DFT results

Sr2H3B5O11 [C2, #5], neutral vacant boron site (Va(B)) (site 3 of 3), calculated in a cell of 42 atoms | HSE06 hybrid DFT | mean outward shift of the defect site's first shell of neighbours -0.087 Å | largest shift of a host atom 0.541 Å
HP-Bi2O3 [P31c, #159], bismuth-site antimony (Sb(Bi)) (3-fold site), 1 in every 16 substituted | r2SCAN meta-GGA | lattice constant a 7.801 Å | lattice constant c 6.070 Å | mean distance from the doped site to its 3 nearest neighbours 1.995 Å | change in volume per atom -0.307 %
MnIr4 [I4/m, #87], (110) facet, 8.5 Å thick layer | DFT (PBEsol) (remark: not the ground state) | density of states within about 0.2 eV of the Fermi level 1.206 states/eV per atom | spin polarisation near the Fermi level 12.03 % | largest spin moment on one atom 2.671 μB
ordered InSe0.75S0.25 [P1, #1] | SevenNet-0+D3(BJ) (machine-learned potential) (remark: doubtful: it relaxed to a cell whose proportions differ from the given one's by over 8%) | volume 25.2 Å³/atom
CrPd5Au6 [Immm, #71], (001) facet, 11.9 Å thick layer | DFT (PBEsol) (remark: not the ground state) | surface energy 1.52 J/m2
ReO3 [P6/mmm, #191], (10-10) facet, 9.3 Å thick layer | HSE12s+SOC | computed band gap 0.00 eV; vs observed: bulk ReO3 (Pm-3m): band gap 0 eV (metallic, no gap)
K2SnBr4 [C2/m, #12], (110) facet, 8.1 Å thick layer | PET-OMat-S (machine-learned potential) | surface energy 0.07 J/m2
Cs2AgCuBrCl5 [Fmm2, #42] | r2SCAN meta-GGA | mean distance from Cl to its nearest neighbour 2.302 Å
Sc4BBrCl4 [C2/m, #12], (010) facet, 7.1 Å thick layer | HSEsol (remark: doubtful) | electron affinity 2.39 eV
RuNiCu2 [R3m, #160], (11-20) facet, 3.9 Å thick layer | DFT (PBEsol) | surface energy 2.45 J/m2
Sc2InSe [P63/mmc], (11-20) surface, 7.3 Å film | BEEF-vdW | work function 3.39 eV
Ba4ZrRu3O12 [R-3m] | HISS | largest spin moment on one atom 1.428 μB
BaBi2O4 [R-3m, #166], two-dimensional structure, 3 monolayers | HISS | computed smallest direct gap 4.166 eV
1T-TiS2 [P-3m1], La substituting for Ti, 1 in 9 | rVV10 | substitution energy 0.43 eV
La13Zn2 [P-1, #2], zinc-site gallium (Ga(Zn)), 1 in every 4 substituted | r2SCAN meta-GGA | lattice constant a 6.657 Å | lattice constant b 8.830 Å | lattice constant c 9.668 Å | mean distance from the doped site to its 8 nearest neighbours 3.272 Å | change in volume per atom 0.050 %
HfRh2Al5 [I4/mmm, #139] | DFT (PBEsol) (remark: without LO-TO splitting) | top optical phonon 360 cm-1
Mg5Pd6Sn [P2/m, #10], palladium-site zinc (Zn(Pd)) (next to 7 Mg, 6 Pd and 1 Sn), 1 in every 12 substituted | WC (remark: doubtful: it includes the strain energy of another functional's geometry) | substitution energy 1.10 eV
In2TeMoO8 [Cmmm, #65], (010) facet, 6.9 Å thick layer | mBEEF | computed smallest direct gap 1.088 eV
In3Ga2As5 [C2], (100) surface, 18.7 Å film | HSE06 hybrid DFT | electron affinity 3.39 eV
La5Cu4Zn [P4/mmm, #123], (101) facet, 10.6 Å thick layer | r2SCAN meta-GGA | work function 3.03 eV
NbVC [C2/m, #12], (010) facet, 7.5 Å thick layer | HSE06 hybrid DFT (remark: doubtful: it includes the strain energy of another functional's geometry) | surface energy 3.20 J/m2
NbOBr3 [P-42_1m, #113], neutral vacant niobium site (Va(Nb)), calculated in a cell of 40 atoms | DSH | computed widest gap near the Fermi level 2.668 eV | computed gap between filled and empty levels 2.668 eV | net spin moment of the cell 1 μB | largest spin moment on one atom 0.440 μB
MgCd2Se3 [Cm, #8], neutral cadmium interstitial (Cd(i)), calculated in a cell of 24 atoms | PBEsol+D3(BJ) | computed widest gap near the Fermi level 0.469 eV | computed gap between filled and empty levels 0.000 eV
Ca2Ni3GaSi4 [P-4m2, #115] | OFR2 | density of states within about 0.4 eV of the Fermi level 0.402 states/eV per atom